[PBEsol] CrCo3 (space group Pmmn), on the lattice of CrRu3 (remark: doubtful): mean nearest-neighbor separation = 2.585 angstrom, average nearest-neighbor distance at the 12-coordinate Co site = 2.628 angstrom
[r²SCAN] MgNb3Ir2NiIn2 (space group Amm2, no. 38), on the lattice of MgZr3Ir2NiIn2: mean nearest-neighbor separation = 2.688 angstrom, average nearest-neighbor distance at the 13-coordinate Nb site = 3.058 angstrom
[r²SCAN] HfNi3 (space group Pmmn, no. 59), on the lattice of NbNi3: mean nearest-neighbor separation = 2.450 angstrom, average nearest-neighbor distance at the 12-coordinate Hf site = 2.596 angstrom
[r²SCAN] BaMg6Cu2Au2 (space group Amm2, no. 38), on the lattice of BaMg6Ag2Au2: mean nearest-neighbor separation = 2.833 angstrom, average nearest-neighbor distance at the 8-coordinate Cu site = 2.814 angstrom
[r²SCAN] LuCuO3 (space group Pbcm), +2.25% shear strain between [010] and [001]: mean nearest-neighbor separation = 1.905 angstrom, smallest first-neighbour distance of lutetium = 2.244 angstrom, maximum first-shell bond length around lutetium = 2.472 angstrom
[HSE06] wurtzite aluminum nitride (space group P6_3mc, no. 186), +3% shear strain between [1-100] and [11-20]: mean nearest-neighbor separation = 1.881 angstrom, smallest first-neighbour distance of nitrogen = 1.881 angstrom, maximum first-shell bond length around nitrogen = 1.898 angstrom
[PBEsol] MnFe2Co2 (space group Fmm2, no. 42), +3.38% shear strain between [010] and [001]: mean nearest-neighbor separation = 2.414 angstrom, smallest first-neighbour distance of manganese = 2.416 angstrom, maximum first-shell bond length around manganese = 2.422 angstrom
[r²SCAN] ScZrTaO6 (space group P4_2nm, no. 102), +2.25% shear strain between [001] and [110]: mean nearest-neighbor separation = 2.017 angstrom, smallest first-neighbour distance of scandium = 2.101 angstrom, maximum first-shell bond length around scandium = 2.148 angstrom
[r²SCAN] CdSnBr6 (space group R-3, no. 148), on the lattice of CdOsBr6: mean nearest-neighbor separation = 2.621 angstrom, average nearest-neighbor distance at the 6-coordinate Sn site = 2.604 angstrom
[r²SCAN] magnesium telluride (MgTe) (space group I-4m2, no. 119), on the lattice of MnTe: mean nearest-neighbor separation = 2.733 angstrom, average nearest-neighbor distance at the 4-coordinate Mg site = 2.733 angstrom
[PBEsol] HfFePd6 (space group P4/mmm, no. 123), -2.4% biaxial strain in the (001) plane, other dimensions held: mean nearest-neighbor separation = 2.684 angstrom, smallest first-neighbour distance of hafnium = 2.689 angstrom, maximum first-shell bond length around hafnium = 2.756 angstrom
[HSE06] La3NbO7 (space group Cmcm, no. 63), +2.4% shear strain between [001] and [100]: mean nearest-neighbor separation = 2.148 angstrom, smallest first-neighbour distance of oxygen = 1.979 angstrom, maximum first-shell bond length around oxygen = 2.447 angstrom
[r²SCAN] A15 V3Ge (space group Pm-3n, no. 223), +1.8% shear strain between [110] and [001]: mean nearest-neighbor separation = 2.438 angstrom, smallest first-neighbour distance of vanadium = 2.368 angstrom, maximum first-shell bond length around vanadium = 2.951 angstrom
[r²SCAN] Ni2CoCuIn8 (space group P422, no. 89), on the lattice of Ni2AgCuIn8: mean nearest-neighbor separation = 2.733 angstrom, average nearest-neighbor distance at the 10-coordinate Co site = 2.776 angstrom
[HSE06] GeS2 (space group I-42d), +3% uniaxial strain along [001], other dimensions held: mean nearest-neighbor separation = 2.232 angstrom, smallest first-neighbour distance of sulfur = 2.232 angstrom, maximum first-shell bond length around sulfur = 2.232 angstrom
[r²SCAN] Sn2Ge3Se2Te3 (space group Imm2), +3% uniaxial strain along [001], other dimensions held: mean nearest-neighbor separation = 2.793 angstrom, smallest first-neighbour distance of germanium = 2.643 angstrom, maximum first-shell bond length around germanium = 3.726 angstrom
[r²SCAN] V4Au (space group Fmmm), on the lattice of Ta4Au: mean nearest-neighbor separation = 2.641 angstrom, average nearest-neighbor distance at the 14-coordinate V site = 3.007 angstrom
[r²SCAN] Y3Pd2Mg (space group P4/mmm), on the lattice of Y3Pd2Al: mean nearest-neighbor separation = 3.021 angstrom, average nearest-neighbor distance at the 14-coordinate Mg site = 3.374 angstrom
[r²SCAN] Ba2Au4Zn3Ga (space group P-4m2, no. 115), +4.5% biaxial strain in the (001) plane, other dimensions held: mean nearest-neighbor separation = 2.884 angstrom, smallest first-neighbour distance of barium = 3.487 angstrom, maximum first-shell bond length around barium = 3.798 angstrom
[r²SCAN] BaNi3Si (space group P4/nmm, no. 129), on the lattice of BaAu3Si: mean nearest-neighbor separation = 2.589 angstrom, mean radius of the first coordination shell around the nickel site = 2.466 angstrom
[r²SCAN] La2Ni3 (space group Cmce, no. 64), +2% uniaxial strain along [001], other dimensions held: mean nearest-neighbor separation = 2.660 angstrom, smallest first-neighbour distance of nickel = 2.482 angstrom, maximum first-shell bond length around nickel = 2.521 angstrom
[r²SCAN] K2NiF4-type Sr2MoO4, +1.2% shear strain between [110] and [001]: mean nearest-neighbor separation = 2.135 angstrom, smallest first-neighbour distance of oxygen = 1.949 angstrom, maximum first-shell bond length around oxygen = 2.114 angstrom
[r²SCAN] SrCaHf2O6 (space group Pmn2_1, no. 31) (remark: doubtful): mean nearest-neighbor separation = 2.144 angstrom, length of lattice vector a = 8.047 angstrom, b = 5.758 angstrom, average nearest-neighbor distance at the 6-coordinate Hf site = 2.075 angstrom
[r²SCAN] KMnBr6 (space group R-3, no. 148), on the lattice of KReBr6: mean nearest-neighbor separation = 2.564 angstrom, average nearest-neighbor distance at the 6-coordinate Mn site = 2.431 angstrom